Computed values

Compound  System  Method  Remark  Quadrupole coupling C_Q of ¹⁷O [MHz]
glassy InGaZnO4  O atom (bonded to 2 In and 2 Ga; 3.00 Å from the defect) at an O vacancy (charge 0; the missing O was bonded to 1 In, 1 Ga and 1 Zn; nearest metals In at 1.4 Å, Ga at 1.6 Å, Zn at 2.3 Å, Zn at 2.8 Å and Zn at 3.0 Å)  HSE06 on r2SCAN geometries  such values missed their lab check; a learned potential made the glass  2.33